Computed values

| Crystal | Symmetry | Method | Result |
|---|---|---|---|
| RhIr3Si2 | Pmc21 | DFT-r2SCAN | nearest neighbours (Ir–Si) 2.40 Å; nearest neighbours (Rh–Si) 2.47 Å |
| V₄InCuS₈ | #119 | DFT-r2SCAN | nearest neighbours (Cu–S) 2.27 Å; nearest neighbours (V–S) 2.32 Å; nearest neighbours (In–S) 2.44 Å |
| CuFe₄Nb | #216 | DFT-r2SCAN | nearest neighbours (Fe–Fe) 2.38 Å; nearest neighbours (Fe–Cu) 2.79 Å; nearest neighbours (Nb–Fe) 2.79 Å |
| ZnCdCe₂As₂O₂ | #115 | DFT-r2SCAN | nearest neighbours (Ce–O) 2.37 Å; nearest neighbours (Cd–As) 2.66 Å; nearest neighbours (Zn–As) 2.66 Å |
| Au₂Mg₂Sb | #127 | DFT-r2SCAN | nearest neighbours (Mg–Au) 2.80 Å; nearest neighbours (Au–Sb) 3.02 Å |
| CuSc₂Y | #62 | DFT-r2SCAN | nearest neighbours (Sc–Cu) 2.65 Å; nearest neighbours (Y–Cu) 2.82 Å |
| Cu₂Ca₃Si₄ | #12 | DFT-r2SCAN | nearest neighbours (Cu–Si) 2.29 Å; nearest neighbours (Ca–Si) 3.14 Å |
| RuInF₆ | #12 | r2SCAN+rVV10 | nearest neighbours (Ru–F) 1.97 Å; nearest neighbours (In–F) 2.07 Å |